Task: estimate the HISS result for the (10-11) surface of SrBi2O6 (P63/mcm) (8.8 Å film).
Answer: electron affinity 5.96 eV

Task: estimate the DFT-PBEsol result for a slab model of the (100) surface of AsFSrZn (about 8 Å thick, with Sb for the outermost As).
Answer: electron affinity 2.74 eV

Q: What does rVV10 give for a nanosheet of I7Nb3Te (P3m1, No. 156) (2 layers) (remark: doubtful)?
A: The electron affinity is 4.29 eV.

Task: estimate the DFT-HSE06 result for the (100) BiLaO3 surface (Pnma, No. 62) (12.9 Å film).
Answer: electron affinity 2.55 eV

Task: estimate the DFT-HSE06 result for the (10-11) hexagonal Gd2O2S surface (11.8 Å film).
Answer: electron affinity 1.43 eV

Task: estimate the r2SCAN+rVV10+SOC result for the (001) F3Pb surface (Fm-3m, No. 225) (4.5 Å film).
Answer: electron affinity 5.20 eV

Q: What does r2SCAN+D3(BJ) give for a nanosheet of BSe (Fmm2, No. 42) (4 layers)?
A: The electron affinity is 3.05 eV.

Task: estimate the DFT-PBEsol result for the (100) GdFeO3-type BiMnO3 surface (5.6 Å film).
Answer: electron affinity 4.60 eV